Ag2CuAl2 in I4/mmm | LAK | density of states within about 0.2 eV of the Fermi energy 0.275 states/eV per atom
Ru3Co2Rh3 in Pmm2, +1.5% shear strain between [010] and [001] | r2SCAN | density of states within about 0.2 eV of the Fermi energy 1.063 states/eV per atom | spin polarization P close to the Fermi level 2.73 % | maximum site-projected spin moment 1.939 μ_B | total energy per atom referenced to zero strain 0.994 meV/atom | stress in shear 1.604 GPa
NaCl-type plutonium bismuthide | PBEsol (remark: doubtful) | density of states within about 0.2 eV of the Fermi energy 4.454 states/eV per atom
Ni1 Pd1 Pt2 Sc4 in R-3m, #166, pressure: 4 GPa | SOGGA11 | density of states within about 0.2 eV of the Fermi energy 0.630 states/eV per atom